SnGeSi4 in I-4m2, +2.4% [110]/[001] shear strain
functional: PBE0
calculated smallest direct gap: 1.483 eV